Within r²SCAN, LaCo4Ru (Cmmm) is found to have an atomic volume of 15.3 Å³/atom. orthorhombic C2 Fe1 Ru1 Y2 (Pmmm, no. 47) was studied in r²SCAN, where its atomic volume equals 16.2 Å³/atom. Within r2SCAN+U, Mn2IrO6 (Pbcn) is found to have an atomic volume of 9.7 Å³/atom. YInTiO5 (Pnma) was studied in r²SCAN, where its atomic volume equals 12.4 Å³/atom.